| Crystal | Space group | Case | Theory | Mean lattice thermal conductivity at 300 K by the Boltzmann equation in a learned potential [W/(m K)] | Lattice thermal conductivity in its best direction at 300 K by the Boltzmann equation in a learned potential [W/(m K)] | Lattice thermal conductivity in its worst direction at 300 K by the Boltzmann equation in a learned potential [W/(m K)] | Ratio of the best direction's lattice thermal conductivity to the worst's at 300 K by the Boltzmann equation in a learned potential | Mean lattice thermal conductivity with one isotope of each element at 300 K by the Boltzmann equation in a learned potential [W/(m K)] | Mean width of the phonons, as a share of their frequency, at 300 K by the Boltzmann equation in a learned potential [%] |
|---|---|---|---|---|---|---|---|---|---|
| orthorhombic Rb2CuP | Cmcm, #63 | temperature: 300 | Boltzmann equation in PET-OMat, on a structure that the potential relaxed and DFT didn't | 0.86 | 0.91 | 0.76 | 1.20 | 0.86 | 4.5 |